Computed values

AgY₃Zn₂ (P4/mmm) by HISS -> DOS within ~0.2 eV of EF 0.567 states/eV per atom
Pt₈Sn (I4/mmm), (100) facet, t_film = 8.4 Å by HSE (remark: doubtful) -> DOS within ~0.2 eV of EF 0.778 states/eV per atom
L12 GaPu₃, (111) facet, t_film = 10.3 Å by EV93 (remark: not the ground state) -> DOS within ~0.2 eV of EF 2.796 states/eV per atom, electron spin polarization in an energy window around EF 83.37 %, highest spin moment of any atom 5.744 Bohr magnetons
Ga₂LaNi₂Sc (P3̄m1), (101̄0) facet, t_film = 11.0 Å by r²SCAN -> DOS within ~0.2 eV of EF 0.812 states/eV per atom
InNi₂Te (Pbcm), (100) facet, t_film = 7.9 Å by r²SCAN (remark: doubtful) -> DOS within ~0.2 eV of EF 0.641 states/eV per atom
Ag₂Mg₆Pt (P3̄m1), (101̄1) facet, t_film = 14.7 Å by GGA-PBEsol -> DOS within ~0.2 eV of EF 0.402 states/eV per atom
Ag₈As (I4/mmm), (100) facet, t_film = 8.7 Å by r²SCAN -> DOS within ~0.2 eV of EF 0.337 states/eV per atom
HfMgSc₂ (R3̄m), (112̄0) facet, t_film = 11.1 Å by DFT-LDA -> DOS within ~0.2 eV of EF 1.389 states/eV per atom
MgHfNiZn (F-43m), (110) surface, 4.4 Å film by GGA-PBEsol (remark: doubtful) -> DOS within ~0.2 eV of EF 0.783 states/eV per atom
SiTaZr (P4/nmm), (100) facet, t_film = 3.8 Å by DFT-LDA -> DOS within ~0.2 eV of EF 1.173 states/eV per atom
Au₄Mg₃Zn (P4/mmm), (110) facet, t_film = 9.2 Å by GGA-PBEsol -> DOS within ~0.2 eV of EF 0.320 states/eV per atom
Al₂Cu₅ (R3̄m), (0001) facet, t_film = 14.3 Å by GGA-PBEsol -> DOS within ~0.2 eV of EF 0.370 states/eV per atom